At the PBEsol level, the (1 0 0) LaAu6 surface (#15) (7.7 Å thin film) shows a surface energy per unit area of 1.1 J m-2.
According to PBEsol, the (0 0 1) NiSiO3 surface (#15) (9.7 Å thin film) has a total magnetic moment per atom of 0.4 μB per atom.
At the PBEsol level, Cs2YbBr3Cl (#71) shows a vt (polycrystal) of 1.354 km s⁻¹ and a θD from elastic constants of 134.8 K.
At the PBEsol level, Ba2MgAu (P4/mmm) shows an elastic tensor component C33 of 30.52 GPa, an elastic tensor component C44 of 15.49 GPa, a ν_VRH of 0.288, a polycrystalline longitudinal elastic wave velocity vl of 2.642 km s⁻¹, a vt (polycrystal) of 1.443 km s⁻¹ and a θD from elastic constants of 147.3 K.
At the LDA level, a (311)-cut slab of YbAl3 (≈8 Å thick, Al → Pb substitution at the outermost Al sites) shows a work function of 3.9 eV.
At the SG4 level, the (11-20) TlCdInBr6 surface (#149) (7.0 Å thin film) shows a computed bandgap energy of 3.0 eV.
According to PET-OMat-S (machine-learned potential), Mn2Rh3Ge (Cmmm) has a Hill-averaged shear modulus GH of 67.96 GPa, a Young's modulus (Voigt–Reuss–Hill average) of 179.5 GPa, a ν_VRH of 0.321, a polycrystalline longitudinal elastic wave velocity vl of 5.177 km s⁻¹, a vt (polycrystal) of 2.661 km s⁻¹ and a θD from elastic constants of 366.7 K.
According to mBEEF, a 2D sheet of Cu2Sb2S5 (#12) (1L) has a work function of 6.2 eV.
At the HSE06 level, the (1 0 0) Au5Zn2 surface (#15) (12.7 Å thin film) shows an electronic DOS in a window of about ±0.2 eV centered on the Fermi energy of 0.293 states/eV per atom.
According to PBEsol, the (1 0 0) Ni4GeSi surface (#31) (3.7 Å thin film) has a work function of 4.8 eV.
According to MACE-MPA-0 (machine-learned potential), a neutral Nb vacancy in Ba2BiNbO6 (I4/m) (40-atom cell, from the pure elements) has an E_form of 10.2 eV.
At the LDA level, a substitutional Cl impurity at the S site (ClS) (site 3 of 4) in PbSn3S4 (#6) (1 in every 16 substituted) shows a computed largest Eg near the Fermi energy of 0.271 eV and a computed gap between the highest occupied and lowest unoccupied levels of 0.000 eV.
According to LDA, the (010) surface of CoNiCu4 (Cm) (7.4 Å film) has a work function of 4.5 eV.
At the WC level, the (11-20) Ag3Cu4 surface (#166) (6.8 Å thin film) shows a computed bandgap energy of 0.0 eV.
According to PBEsol, a neutral N vacancy defect (VN) in Zr2ZnN (#194) (relative to the pure elements, supercell of 32 atoms) has an E_form of 4.6 eV.
At the PBEsol+DMFT level, Mn4Ir3PtSn4 (P-43m) (remark: not the ground state) shows a largest paramagnetic-state d-shell local moment at long times of 3.808 μB and a largest unscreened (instantaneous) d-shell local moment of 3.931 μB.